* triclinic Ge₄Se₃S (P1̄, no. 2), substitutional Sn on the S site, an ordered alloy: DD-RSH-CAM r_min(Sn–Ge), charge state q = +4 2.70 angstrom, displacement of Sn from the lattice site in charge state +4 1.77 angstrom, r_min(Sn–Ge), charge state q = +2 2.69 angstrom, displacement of Sn from the lattice site in charge state +2 0.65 angstrom, r_min(Sn–Ge), charge state q = 0 2.70 angstrom, displacement of Sn from the lattice site in charge state 0 0.14 angstrom